| formula | symmetry | case | functional | result | experimental value |
|---|---|---|---|---|---|
| rock-salt LiCl (1 1 0) surface | - | t<sub>film</sub> = 3.6 Å | HSE06@PBE | calculated E<sub>gap</sub> 6.46 eV | bulk LiCl (Fm-3m): band gap 9.5 eV (approximate, exciton absorption not clearly separated, optical absorption) |
| CuAu-ordered Ga<sub>0.5</sub>Al<sub>0.5</sub>As | P-4m2 | neutral Al vacancy (VAl), 32-atom cell, μ<sub>i</sub> = μ<sub>i</sub>(pure element) | MACE-MPA-0+D3(BJ) (machine-learned potential) | E<sub>f</sub> 2.99 eV | - |